Simulation summary

DD-r²SCANH with spin-orbit coupling predicts that Ag2Cu2MgCdSi2Te8 in P1 has an offset of the lowest direct gap above the band gap computed with DD-r²SCANH of 0.03 eV.
r²SCAN gives KCuNpS3 (potassium copper neptunium sulfide) in No. 63 a bulk modulus of 36 GPa.
HSE06 gives ZrNiSn in Pnma a calculated band gap of 0.0 eV. Experiment gives ZrNiSn (half-Heusler, F-43m) a band gap of 0.66 eV (single crystal, ARPES).
r²SCAN gives Hf3GaC2 (hafnium gallium carbide) in No. 194 a shear modulus μ of 130 GPa and a modulus of elasticity of 311 GPa.
r²SCAN predicts that the (0001) surface plane of O6SbTiTl in No. 149 has an E_vac − E_VBM of 7.6 eV.
r²SCAN predicts that AsB3O6 in No. 19 has a D_calc of 2.48 g/cm³, an energy above the convex hull of competing phases of 26 meV per atom and a cohesive energy Ec of 6.05 eV/atom.
r²SCAN gives Hf13Mo3N16 in P3m1 a D_calc of 12.96 g/cm³, an energy above the convex hull of competing phases of 146 meV per atom, a cohesive energy Ec of 7.08 eV/atom and a DOS at the Fermi level of 0.27 per eV per atom.
r²SCAN gives Ag7Ga8MoTe4S12 in P1 a D_calc of 5.08 g/cm³, an energy above the convex hull of competing phases of 130 meV per atom and a cohesive energy Ec of 3.37 eV/atom.
r²SCAN+rVV10 predicts that the (10-14) surface plane of nitratine (NNaO3) has an E_vac − E_VBM of 6.8 eV.
r²SCAN+rVV10 gives AlGeLaTe in No. 164 an E_form of -0.9 eV/atom.
r²SCAN predicts that the (11-20) surface plane of TiMo2In2C2 (titanium molybdenum indium carbide) in No. 194 has a r2SCAN-calculated hydrogen adsorption energy ΔE_H of -0.81 eV.
r²SCAN predicts that BNZr2 in No. 194 has a V/N of 13 Å³/atom.